Computed values

- WOCl4 (I4), V substituting for W, 1 in 5: r2SCAN+rVV10 substitution energy 0.99 eV
- Sc2Ni3Sn2 (R3m), neutral Ni vacancy (11-fold site), 28-atom cell, from the pure elements: MACE-MPA-0 (machine-learned potential) formation energy 0.87 eV
- MgHg3Se4 (P-43m), Br substituting for Se, 1 in 16: r²SCAN lattice constant a 6.172 Å, mean distance from the doped site to its 4 nearest neighbours 3.012 Å, change in volume per atom 2.170 %
- CdZn5O6 (No. 21), nitrogen substituting for oxygen (next to 1 Cd and 3 Zn), 1/12 substitution: r²SCAN net spin moment of the cell 1 μB